Crystal, Space group, System, Theory, Remark, Formation energy [eV]
Ti6ZnAs2, P31m, "neutral As-site vacancy (VAs), 54-atom cell, μ_i = μ_i(pure element)", PBEsol, -, 4.35
NaCaIrH6, F-43m, "neutral Ir-site vacancy (VIr), 72-atom cell, μ_i = μ_i(pure element)", HSE06, doubtful: it includes the strain energy of another functional's geometry, 9.91
Sr2CaPd4In3, P-4m2, "neutral In-site vacancy (VIn) (5-fold site), 30-atom cell, μ_i = μ_i(pure element)", OFR2, doubtful: it includes the strain energy of another functional's geometry, 1.66
ZnGa2SSe3, P1, "neutral Se-site vacancy (VSe) (site 2 of 3), 35-atom cell, μ_i = μ_i(pure element)", r2SCAN, -, 2.79
Ba2TiNbO6, P4/mmm, "neutral Nb self-interstitial (Nb_i), 30-atom cell, μ_i = μ_i(pure element)", PBEsol, doubtful: two programs disagree under PBEsol, 6.90
Mo2CoNi, P4/mmm, "neutral Co-site vacancy (VCo), 32-atom cell, μ_i = μ_i(pure element)", GAM, doubtful: it includes the strain energy of another functional's geometry, 2.96
Mg4YPt2, P42/mnm, "neutral B interstitial (B_i), 28-atom cell, μ_i = μ_i(pure element)", HSE06, doubtful: it includes the strain energy of another functional's geometry, 1.06
Ba2PoMnO6, Fm-3m, "neutral Po-site vacancy (VPo), 40-atom cell, μ_i = μ_i(pure element)", TM, not the ground state; doubtful: it includes the strain energy of another functional's geometry, 5.69